Simulation summary

compound  space group  system  functional  density of states within about 0.2 eV of the Fermi level [states/eV per atom]
Cu8Ge(1 1 0) surface  #139  film 10.7 angstroms in thickness  r²SCAN  0.315
AgGa2Pt2  #127  -  TASK  0.196